* orthorhombic Sr4Zn3Ga (space group Pmm2): HSE06 hybrid DFT density of states within about 0.2 eV of the Fermi level 0.638 states/eV per atom, shear modulus (Hill average) 13.59 GPa, Young's modulus (Hill average) 34.59 GPa, Poisson's ratio (Hill average) 0.273, longitudinal speed of sound in a polycrystal 3.321 km/s, transverse speed of sound in a polycrystal 1.857 km/s